Calculated properties

Formula & Case & Theory & Remark & Result \\
\hline
amorphous Al$_{2}$O$_{3}$ surface carrying 7.2 × 10¹⁴ OH/cm² & band of the Al-O stretch of OH bonded to Al (mixed with the bend of OH bonded to Al; motion of the slab's own bonds; the 2nd highest in wavenumber of 3 such; one mode per cell), simulation cell of 1.1 nm² & rev-vdW-DF2 & one small patch, and a learned potential made the glass & mean length of the stretching bonds 1.749 Å \\
α-cristobalite SiO$_{2}$(101) surface with 4.9 single silanol groups per nm² & band of the O-H stretch of weakly hydrogen-bonded OH bonded to Si (3 modes per cell) at the reacting site before the step O-H* + Si(nPr)(OMe)3 → O-Si(nPr)(OMe)2* + MeOH, simulation cell of 1.6 nm² & rev-vdW-DF2 & - & mean length of the stretching bonds 0.981 Å \\
Si(001)-(2×1) surface terminated with hydrogen except at the reaction site & band of the Si-Cl stretch of Cl bonded to Si (one mode per cell) at the reacting site after the step SiH2Cl2(g) → SiH2Cl* + Cl* (at neighbouring atoms of two dimers in one row (bare Ge and bare Ge)), simulation cell of 2.4 nm² & PBEsol & the product may have lower forms & mean length of the stretching bonds 2.057 Å \\
β-phase Si$_{3}$N$_{4}$ (0001) surface with areal densities of 6.0 NH$_{2}$/nm² and 6.0 NH/nm² & band of the symmetric C-H stretch of CH2 bonded to two C (mixed with the symmetric C-H stretch of CH3 bonded to C; one mode per cell) at the reacting site after the step N-H* + Si(nPr)Cl3 → N-Si(nPr)Cl2* + HCl, simulation cell of 1.5 nm² & PBEsol & the product may have lower forms & mean length of the stretching bonds 1.107 Å \\
otherwise H-covered Ge(001)-2×1, with its top layer of Si & band of the Si-H stretch of SiH bonded to two Ge (one mode per cell) at the reacting site after the step Cl* + H* → HCl(g) (with both atoms from the first of two neighbouring top atoms that aren't dimerised (SiH-Cl and SiH-H); each site atom also has an outer H), simulation cell of 2.6 nm² & rev-vdW-DF2 & the product may have lower forms & mean length of the stretching bonds 1.506 Å \\
fluorinated β-Ga2O3(010), with 2.9 terminal F and 8.7 bridging F per nm² & band of the Ga-F stretch of F bonded to Ga (4 modes per cell), simulation cell of 1.4 nm² & r2SCAN+rVV10 & - & mean length of the stretching bonds 1.755 Å \\
AlN(10-10), with one NH2 on each top Al and one H on each top N & band of the N-H stretch of weakly hydrogen-bonded NH bonded to three Al (2 modes per cell) at the reacting site before the step N-H* + SiMe3(NMe2) → N-SiMe3* + HNMe2, 0.9 nm² cell & r2SCAN+rVV10 & - & mean length of the stretching bonds 1.029 Å; Cartesian force constant between the bond's two atoms (along the bond) 36.1 eV/Å²; hydrogen-bond length from H to N 2.24 Å \\
hydroxylated m-HfO$_{2}$($\bar{1}$11) (2.3 terminal OH and 2.3 μ-OH per nm²) & band of the Zn-C stretch of CH2 bonded to C and Zn (one mode per cell) at the reacting site after the step O-H* + ZnEt2 → O-ZnEt* + C2H6, simulation cell of 1.3 nm² & rev-vdW-DF2 & the product may have lower forms & mean length of the stretching bonds 1.949 Å \\